Simulation summary

orthorhombic W2MoSi6 (C222) was studied in PBE, where its wavenumber of the lowest-lying optical phonon at the Brillouin zone centre (negative if imaginary) equals 152.7 cm^-1.

Within PBEsol, a nanosheet of gallium mononitride is found to have a wavenumber of the lowest-lying optical phonon at the Brillouin zone centre (negative if imaginary) of 295.1 cm^-1.

Within MACE-MPA-0 (machine-learned potential), L12 CuNi3 (under an applied pressure of 8 GPa) is found to have a wavenumber of the lowest-lying optical phonon at the Brillouin zone centre (negative if imaginary) of 192.9 cm^-1.

tetragonal InGaPAs (P-4m2) (+1.5% (001) biaxial strain) was studied in LDA, where its wavenumber of the lowest-lying optical phonon at the Brillouin zone centre (negative if imaginary) equals 50.26 cm^-1.

Within PET-MAD-S 1.6+D3(BJ) (machine-learned potential), cubic Na2TaNbS6 (Fm-3m) is found to have a wavenumber of the lowest-lying optical phonon at the Brillouin zone centre (negative if imaginary) of -108.9 cm^-1.

NiAs-type titanium monoarsenide (P63/mmc) (+0.8% (0001) biaxial strain) was studied in PBE, where its wavenumber of the lowest-lying optical phonon at the Brillouin zone centre (negative if imaginary) equals 184.2 cm^-1.

Within PBEsol, cubic hafnium(IV) silicate (F-43m) (at the lattice parameters of TiSiO4) is found to have a wavenumber of the lowest-lying optical phonon at the Brillouin zone centre (negative if imaginary) of -211.8 cm^-1, a ⟨ε∞⟩ of 2.234, a directionally averaged long-wavelength refractive index of 1.495 and an extraordinary minus ordinary refractive index of 0.000. In experiments on unstrained HfSiO4 (phase not stated), the electronic permittivity is 3.8.

orthorhombic WMoTe4 (Pmmn) (+1.5% [001] uniaxial strain) was studied in rVV10, where its wavenumber of the lowest-lying optical phonon at the Brillouin zone centre (negative if imaginary) equals 21.40 cm^-1.